DFT results

[a hydrogen-like model (on r²SCAN's band mass)] Cd3ZnTe4 [I-42m], interstitial Cu (remark: a hydrogen-like estimate): donor transition level below the conduction band minimum = 0.01 eV, depth of the defect's deepest level from the nearer band edge = 0.01 eV
[r²SCAN, against HSE06's band edges] wolframite-type scandium orthotantalate [P2/c], vanadium-on-scandium substitution: donor transition level below the conduction band minimum = 2.99 eV, acceptor energy level E_A measured from the top of the valence band = 4.12 eV, depth of the defect's deepest level from the nearer band edge = 2.81 eV, defect luminescence band maximum = 1.98 eV, classical capture barrier height in the configuration coordinate diagram = 0.97 eV